Simulation summary

gaseous Ge(SiCl3)Cl3, name: trichloro(trichlorosilyl)germane by ωB97M-V//ωB97X-D3(BJ) → Cl 3p character of the added electron's orbital in the geometry-optimised anion 45 %, Ge 4s character of the added electron's orbital in the geometry-optimised anion 24 %, Ge 4p character of the added electron's orbital in the geometry-optimised anion 23 %, RMS orbital radius of the additional electron in the relaxed negative ion 2.3 Å
Cs<sub>2</sub>In<sub>3</sub> (I4/mmm), r2SCAN structure by r2SCAN + Boltzmann transport with a constant mean free path (remark: this method missed its lab check; its Fermi surface is small, so slight doping could change this greatly; it has a gap, or nearly one, in some functional, so may be no metal; the mean Hall coefficient's sign depends on the scattering that is assumed; may not be converged; the bands' parts of the mean Hall coefficient nearly cancel, so unequal scattering could change even its sign; so anisotropic that a polycrystal's value can lie far from the mean) → ordinary Hall effect (OHE) coefficient in a weak a-axis magnetic field at 295 K (negative for electrons) 1170 ×10⁻¹⁰ m³/C, 295 K low-field ordinary Hall coefficient (B along c, electrons negative, holes positive) -1700 ×10⁻¹⁰ m³/C, ordinary Hall coefficient R<sub>0</sub> in the weak-field limit at 295 K, averaged over directions (negative for electron-like carriers) 216 ×10⁻¹⁰ m³/C
Cl atom elimination from InHFCl upon gas-phase electron capture to leave the InHF⁻ anion by ωB97M-V//ωB97X-D3(BJ) (remark: not checked against measurements) → thermodynamic threshold energy at 0 K 1.94 eV
aqueous half-reaction [Ce(NH3)(H2O)8]⁴⁺ + e⁻ ⇌ [Ce(NH3)(H2O)8]³⁺ by PBE0-D3(BJ)/SMD//B3LYP-D4 with 12 explicit outer waters (remark: the method's mean absolute error on like measurements is 0.19 V) → standard electrode potential vs SHE 2.33 V
organosilicate glass (SiCOH) with CH2 as a quarter of its bridges (modelled as Si32C16O48H32), one HCl molecule by r2SCAN+rVV10 (remark: not checked against measurements; the glass is a bond-switching model) → median over 5 cells of the minimum solution energy (relative to the free gas, negative if bound) -0.50 eV, incorporation energy with zero-point correction at the most stable site (from the free gas, negative if exothermic, median over 5 cells) -0.45 eV
low-density amorphous InGaZnO<sub>4</sub> (5.53 g/cm³), O atom (bonded to 1 In, 1 Ga and 2 Zn at 1.84 to 2.18 Å), defect-free, quenched sample 6 by DFT (r2SCAN) (remark: such values missed their lab check; a learned potential made the glass) → C_Q (e²qQ/h) of ¹⁷O -3.21 MHz, quadrupolar asymmetry 0.67
diamond cubic Si, interstitial Nb, charge 0, spin 1/2, about C3v symmetry, nucleus: Si with 4 Si at 2.31 to 2.40 Å and 1 Nb at 2.52 Å, 2.52 Å from the atom with the most spin by PBEsol on HSE06 geometries (remark: sensitive to the k-mesh; rough, as it's sensitive to the k-mesh; the isotropic part lacks core polarization) → Si-29 contact hyperfine constant -1.89 MHz, ²⁹Si anisotropic HFCC A<sub>aniso</sub> (A∥ = A<sub>iso</sub> + 2A_aniso) -0.97 MHz
gaseous ethylene glycol, C atom (bonded to 2 H, O and C; one of 2 alike), isolated molecule by HSE06 ΔSCF on r2SCAN+rVV10 geometries → C 1s core-electron binding energy (CEBE) relative to vacuum after calibration to a single measured line 292.34 eV, shift in C 1s core ionisation energy relative to carbon attached to 4 H in CH<sub>4</sub> gas 1.50 eV
dissociation of adsorbed CHNH<sub>2</sub> into CHNH* and H* on Si-terminated C54 TiSi<sub>2</sub>(111) by harmonic transition-state theory on optB88-vdW//rev-vdW-DF2 (remark: the same calculation in rev-vdW-DF2 missed its lab check on barriers) → log10 k<sub>f</sub>(200 °C) in s⁻¹ 3.3, log10 k<sub>f</sub>(300 °C) in s⁻¹ 5.0, log10 k<sub>f</sub>(400 °C) in s⁻¹ 6.1, log10 of the reverse rate coefficient in s⁻¹ per surface site at 300 °C, for unit coverages of the reacting species -0.1
wz-AlN:Zn,Ta with 8.33% Zn and 4.17% Ta as percentages of all cation sites, stress-free, one quasi-random Al42Zn4Ta2N48 cell, single domain by r2SCAN+rVV10 (remark: this method missed its lab check) → piezoelectric modulus d<sub>33</sub> 6.2 pm/V, piezoelectric modulus d<sub>31</sub> -2.5 pm/V, piezoelectric modulus d<sub>15</sub> -2.7 pm/V, clamped-film piezoelectric coefficient d33,f along c 4.56 pm/V
bond cleavage in gaseous CrO<sub>2</sub>H<sub>2</sub>⁻ yielding Cr(O)H<sub>2</sub>⁻ and a neutral O atom by ωB97M-V//ωB97X-D3(BJ) (remark: not checked against measurements; unsure, as CCSD(T) disagrees; the double hybrid and the other functionals disagree) → energy of dissociation at 0 K 5.70 eV
Si (Fd-3m) with Sb on 1.56% of the Si sites (7.7×10²⁰ cm⁻³), periodic array of neutral dopants, at the undoped r2SCAN lattice, no spin-orbit coupling by DFT (r2SCAN) (remark: not checked against measurements) → ΔE<sub>VBM</sub> (doped minus undoped, host cores aligned) -0.042 eV, Bloch character retained by the valence band edge 99 %, projection of the VBM state onto Sb 3.1 %, shift of the conduction band minimum on doping, referenced to the host atomic cores -0.060 eV, Bloch character retained by the conduction band edge 98 %, Sb character at the bottom of the conduction band 4.8 %